A surface Mo atom (bonded to 10 Mo, and to C of the adsorbate; level with the adsorbate-free surface's top heavy atom) beside intact adsorbed Mo(C6H6)2 on adsorbate-free Mo(110) (adsorbed at an areal density of 0.89/nm²) was studied in PBEsol ΔSCF on r2SCAN+rVV10 geometries (remark: its lab check passed, but had no case like this; partly dissociated, with a bond stretched by over 18%; at best metastable, as a reacted form is lower), where its BE(Mo 3d5/2) relative to the Fermi edge with single-line experimental calibration equals 227.75 eV and its Mo 3d5/2 CLS relative to the substrate component equals -0.14 eV.